{"compound": "extra Ru atom in PSG with P:Si = 1:8", "system": "in charge state 0, mean value across supercells", "method": "HSE06 on r2SCAN geometries", "remark": "not checked against measurements; the glass is a bond-switching model", "overall barrier to travel 10 Å from the most stable position [eV]": 1.91}
{"compound": "an extra Na atom in amorphous SiO2 of ordinary density, built by bond switching", "system": "charge +1, mean over cells", "method": "DFT (r2SCAN)", "remark": "not checked against measurements; the glass is a bond-switching model", "overall barrier to travel 10 Å from the most stable position [eV]": 0.44}
{"compound": "aluminum interstitial in amorphous hydrogenated silicon, 10 at.% hydrogen", "system": "in charge state +1, mean value across supercells", "method": "HSE06 on r2SCAN geometries", "remark": "not checked against measurements; a learned potential made the glass; a saddle is unconfirmed; an electronic state is unsure", "overall barrier to travel 10 Å from the most stable position [eV]": 2.34}
{"compound": "an extra Ru atom in amorphous silicon oxycarbide with 9% C and no H", "system": "charge 0, mean over cells", "method": "HSE06 on r2SCAN geometries", "remark": "not checked against measurements; the glass is a bond-switching model; an electronic state is unsure; a saddle is unconfirmed", "overall barrier to travel 10 Å from the most stable position [eV]": 2.98}
{"compound": "amorphous La2O3 with one added Cu atom", "system": "in charge state +1, mean value across supercells", "method": "DD-PBE0 on r2SCAN geometries", "remark": "not checked against measurements; a learned potential made the glass; a lower path may be missing", "overall barrier to travel 10 Å from the most stable position [eV]": 2.50}
{"compound": "single Sr impurity in OSG (SiCOH) with a CH3/Si ratio of 1", "system": "in charge state +2, mean value across supercells", "method": "r2SCAN+rVV10 on r2SCAN geometries", "remark": "not checked against measurements; the glass is a bond-switching model; a saddle is unconfirmed", "overall barrier to travel 10 Å from the most stable position [eV]": 1.58}
{"compound": "interstitial Ga in a-SiN:H with 20 at.% H", "system": "in charge state +1, mean value across supercells", "method": "PBEsol on r2SCAN geometries", "remark": "not checked against measurements; the glass is a bond-switching model; a lower path may be missing; the guest binds to a flaw of the glass in some cells", "overall barrier to travel 10 Å from the most stable position [eV]": 1.91}
{"compound": "Li atom inserted into amorphous SiBCN containing 8% H", "system": "in charge state +1, mean value across supercells", "method": "HSE06 on r2SCAN geometries", "remark": "not checked against measurements; the glass is a bond-switching model; the guest binds to a flaw of the glass in some cells", "overall barrier to travel 10 Å from the most stable position [eV]": 1.23}
{"compound": "amorphous SiO2 with one added Ba atom", "system": "in charge state +2, mean value across supercells", "method": "HSE06 on r2SCAN geometries", "remark": "not checked against measurements; a learned potential made the glass; a lower path may be missing", "overall barrier to travel 10 Å from the most stable position [eV]": 1.35}
{"compound": "interstitial La atom in fluorinated silicate glass (SiOF) containing 7% F", "system": "in charge state +1, mean value across supercells", "method": "PBEsol on r2SCAN geometries", "remark": "not checked against measurements; the glass is a bond-switching model; charge or spin leaves the guest in some cells; a lower path may be missing", "overall barrier to travel 10 Å from the most stable position [eV]": 2.16}
{"compound": "amorphous Zr2Al2O7 with one added Li atom", "system": "in charge state +1, mean value across supercells", "method": "DD-PBE0 on r2SCAN geometries", "remark": "not checked against measurements; a learned potential made the glass", "overall barrier to travel 10 Å from the most stable position [eV]": 2.08}
{"compound": "an extra La atom in phosphosilicate glass with one P to eight Si", "system": "charge +1, mean over cells", "method": "DD-PBE0 on r2SCAN geometries", "remark": "not checked against measurements; the glass is a bond-switching model; a lower path may be missing; a saddle is unconfirmed", "overall barrier to travel 10 Å from the most stable position [eV]": 3.08}
{"compound": "amorphous MgSiO3 with one added Ru atom", "system": "in charge state +1, mean value across supercells", "method": "r2SCAN+rVV10 on r2SCAN geometries", "remark": "not checked against measurements; a learned potential made the glass; a lower path may be missing", "overall barrier to travel 10 Å from the most stable position [eV]": 2.13}
{"compound": "amorphous InGaZnO4 with one added In atom", "system": "in charge state +3, mean value across supercells", "method": "HSE06 on r2SCAN geometries", "remark": "not checked against measurements; a learned potential made the glass; a lower path may be missing", "overall barrier to travel 10 Å from the most stable position [eV]": 3.00}
{"compound": "amorphous Ta2O5 with one added Ru atom", "system": "in charge state +3, mean value across supercells", "method": "DD-PBE0 on r2SCAN geometries", "remark": "not checked against measurements; a learned potential made the glass; a lower path may be missing", "overall barrier to travel 10 Å from the most stable position [eV]": 2.43}
{"compound": "an extra Cu atom in amorphous Zr2Al2O7", "system": "charge +1, mean over cells", "method": "PBEsol on r2SCAN geometries", "remark": "not checked against measurements; a learned potential made the glass", "overall barrier to travel 10 Å from the most stable position [eV]": 1.38}
{"compound": "amorphous Zn2SiO4 with one added Cu atom", "system": "in charge state +2, mean value across supercells", "method": "r2SCAN+rVV10 on r2SCAN geometries", "remark": "not checked against measurements; a learned potential made the glass; a lower path may be missing", "overall barrier to travel 10 Å from the most stable position [eV]": 2.21}
{"compound": "amorphous GeSe2 with one added Cu atom", "system": "in charge state +1, mean value across supercells", "method": "r2SCAN+rVV10 on r2SCAN geometries", "remark": "not checked against measurements; a learned potential made the glass; the guest binds to a flaw of the glass in some cells", "overall barrier to travel 10 Å from the most stable position [eV]": 0.86}
{"compound": "amorphous HfO2 with one added Al atom", "system": "in charge state +1, mean value across supercells", "method": "HSE06 on r2SCAN geometries", "remark": "not checked against measurements; a learned potential made the glass; charge or spin leaves the guest in some cells; may be too low, as a lower state was found; a lower path may be missing", "overall barrier to travel 10 Å from the most stable position [eV]": 3.79}
{"compound": "Sn-atom interstitial in amorphous SiCN:H film material with hydrogen concentration of 39 at.%", "system": "in charge state 0, mean value across supercells", "method": "PBEsol on r2SCAN geometries", "remark": "not checked against measurements; the glass is a bond-switching model; a lower path may be missing; an electronic state is unsure", "overall barrier to travel 10 Å from the most stable position [eV]": 2.48}
{"compound": "an extra Cu atom in hydrogenated amorphous silicon carbide (SiC:H) with 42% H", "system": "charge 0, mean over cells", "method": "DD-PBE0 on r2SCAN geometries", "remark": "not checked against measurements; the glass is a bond-switching model", "overall barrier to travel 10 Å from the most stable position [eV]": 1.61}
{"compound": "Bi-atom interstitial in amorphous SiCN:H film material with hydrogen concentration of 39 at.%", "system": "in charge state 0, mean value across supercells", "method": "r2SCAN+rVV10 on r2SCAN geometries", "remark": "not checked against measurements; the glass is a bond-switching model; charge or spin leaves the guest in some cells; an electronic state is unsure", "overall barrier to travel 10 Å from the most stable position [eV]": 2.07}
{"compound": "amorphous Ta2O5 with one added Al atom", "system": "in charge state +3, mean value across supercells", "method": "DFT (r2SCAN)", "remark": "not checked against measurements; a learned potential made the glass; a lower path may be missing", "overall barrier to travel 10 Å from the most stable position [eV]": 2.78}
{"compound": "amorphous ZrO2 with one added Ru atom", "system": "in charge state +2, mean value across supercells", "method": "PBEsol on r2SCAN geometries", "remark": "not checked against measurements; a learned potential made the glass; an electronic state is unsure; a lower path may be missing", "overall barrier to travel 10 Å from the most stable position [eV]": 3.33}